Task: estimate the DFT (PBEsol) result for yttrium fluoride (YF3) (P-3m1).
Answer: theoretical smallest direct gap 7.715 eV

Q: What does PBE0@PBE give for the MgZnSe2(11-20) surface (P3m1) (d_slab = 10.4 Å)?
A: The theoretical smallest direct gap is 3.963 eV.